We ran r²SCAN on SrNiSi3 (I4mm) and found that its calculated density is 4.50 g cm⁻³, its energy relative to competing phases is 15 meV atom⁻¹, its atomization energy per atom is 4.54 eV/atom and its electronic density of states at the Fermi level N(E<sub>F</sub>) is 0.31 per eV per atom. We ran r²SCAN on U2TaC2 (C2/m) and found that its largest local moment is 0.25 μB and its absolute DOS spin polarization at E<sub>F</sub> is 0.0 %. When La<sub>8</sub>Bi<sub>3</sub>I<sub>8</sub> (P-3m1) is calculated with r²SCAN, the net spin moment is 0.1 μB per atom. When MgAs<sub>2</sub> (I4<sub>1</sub>22) is calculated with r²SCAN+rVV10, the net spin moment is 0.0 μB per atom. We ran PBEsol on Li4BaCdTe4 (I-4m2) and found that its volume per atom is 27 Å^3/atom. We ran PBE on TaIr2Zn (Fm-3m) and found that its net spin moment is 0.0 μB per atom. When KMnAs (P4/nmm) is calculated with r²SCAN, the formation enthalpy is -0.7 eV/atom. When Li<sub>5</sub>BeAsS<sub>2</sub> (P3m1) is calculated with HSE06, the theoretical electronic band gap is 2.3 eV. When Rb<sub>3</sub>Cu<sub>2</sub>Ti<sub>2</sub>Cl<sub>13</sub> (Pmm2) is calculated with r²SCAN+rVV10, the theoretical electronic band gap is 0.4 eV. When RaBaHf2O6 (Fm-3m) is calculated with r²SCAN, the calculated density is 9.16 g cm⁻³, the energy relative to competing phases is 2 meV atom⁻¹ and the atomization energy per atom is 6.94 eV/atom. We ran PBE on RbVN<sub>2</sub> (I-42d) and found that its volume per atom is 18 Å^3/atom. When AgInP<sub>2</sub>Se<sub>6</sub> (P-31c) is calculated with r²SCAN, the net spin moment is 0.0 μB per atom. We ran r²SCAN on Hf<sub>3</sub>CoCu<sub>2</sub>Al<sub>3</sub> (P-62m) and found that its formation enthalpy is -0.5 eV/atom. When LaMgSi (P4/nmm) is calculated with r²SCAN, the theoretical electronic band gap is 0.0 eV. When Mn5Ge3O12 (R3) is calculated with r²SCAN+rVV10, the net spin moment is 0.0 μB per atom. We ran r²SCAN on CsNaSn2 (P21/c) and found that its formation enthalpy is -0.4 eV/atom. We ran r²SCAN+rVV10 on CrI<sub>2</sub> (Immm) and found that its calculated density is 4.38 g cm⁻³, its energy relative to competing phases is 104 meV atom⁻¹ and its atomization energy per atom is 2.71 eV/atom. When CrI2 (phase not stated) is measured, the density is 5.196 g/cm³ and the cohesive energy is 2.65 eV per atom (heats of formation). We ran r²SCAN on K<sub>2</sub>Sr<sub>2</sub>W<sub>3</sub>O<sub>12</sub> (P1) and found that its calculated density is 4.47 g cm⁻³, its energy relative to competing phases is 75 meV atom⁻¹ and its atomization energy per atom is 5.96 eV/atom. We ran PBEsol+U+V on Cs<sub>3</sub>CoF<sub>6</sub> (I4/m) (element: Co) and found that its mean Hubbard parameter U from linear-response calculations is 5.68 eV, its metal–ligand Hubbard ⟨V⟩ (LR) is 1.71 eV and its fraction of d character at the top of the valence band in PBEsol+U+V is 20 %. When SrH<sub>2</sub> (P6<sub>3</sub>/mmc) is calculated with HSE06, the theoretical direct band gap is 3.97 eV. We ran r²SCAN+rVV10 on Co<sub>2</sub>O<sub>2</sub>(SO<sub>4</sub>)·3H<sub>2</sub>O (P1) and found that its volume per atom is 9 Å^3/atom. When Mn<sub>4</sub>NCl<sub>5</sub> (R3) is calculated with r²SCAN+U+rVV10, the net spin moment is 0.0 μB per atom. We ran r²SCAN+U on CoInCl3 (Pnma) and found that its formation enthalpy is -1.0 eV/atom. We ran r²SCAN+U+rVV10 on Cs<sub>2</sub>CoCl<sub>5</sub> (P4/mmm) and found that its volume per atom is 32 Å^3/atom. We ran PBE on Nd<sub>2</sub>RuOs<sub>3</sub>B<sub>4</sub> (C2) (remark: 4f moments left out) and found that its net spin moment is 0.0 μB per atom. We ran r²SCAN+D3 on Lu<sub>2</sub>(CN<sub>2</sub>)<sub>3</sub> (P6/mmm) and found that its net spin moment is 0.0 μB per atom. When Cs2NaVO4 (P21/m) is calculated with HSE06, the theoretical direct band gap is 5.67 eV. When KGdCuI<sub>5</sub> (C2/c) is calculated with r²SCAN, the formation enthalpy is -1.3 eV/atom. We ran RPBE on Sc<sub>3</sub>CNF<sub>2</sub> (P2<sub>1</sub>/m) (compare: mixture) and found that its RPBE band gap is 0.60 eV. We ran r²SCAN+D4 on C<sub>5</sub>H<sub>8</sub>O<sub>4</sub>Se<sub>3</sub> (P1) and found that its formation enthalpy is -0.4 eV/atom. When C<sub>3</sub>S<sub>2</sub> (Cmce) is calculated with rev-vdW-DF2, the volume per atom is 21 Å^3/atom. We ran HSE06 on LiMnO<sub>3</sub> (C2/m) and found that its largest local moment is 2.50 μB and its magnetic polarization J is 0.00 T.